Calculated properties

Compound & Space group & System & Theory & Remark & Result & measured \\
\hline
Al1 Be1 O6 Sc1 Ti1 & #33 & - & HSE06 & - & theoretical smallest direct gap 5.16 eV & - \\
Ba1 O5 Th2 & #14 & without spin polarization & HSE06 & - & theoretical smallest direct gap 5.04 eV; density 9.05 g/cm^3 & - \\
Ca2 Hf1 O4 & #55 & - & HSE06 & - & theoretical smallest direct gap 5.47 eV & - \\
high-temperature barium metasilicate & - & - & r2SCAN0 & - & theoretical smallest direct gap 7.64 eV; density 4.46 g/cm^3; ΔE vs. competing phases 17 meV per atom & density = 4.4 g/cm³ (given as specific gravity) \\
PrBO$_3$ (praseodymium orthoborate) & #11 & - & HSE06 & 4f levels left out & theoretical smallest direct gap 6.25 eV & - \\
dirhodium trioxide(II) & - & - & r²SCAN & - & theoretical smallest direct gap 0.98 eV & Rh2O3 (III, Pbca): band gap = 1.2 eV \\
half-Heusler ZrPdPb & - & - & r²SCAN & - & theoretical smallest direct gap 1.22 eV & - \\
Gd2 O7 Po2 & #227 & - & HSE06 & - & theoretical smallest direct gap 2.48 eV; theoretical E$_g$ (with SOC) 2.26 eV & - \\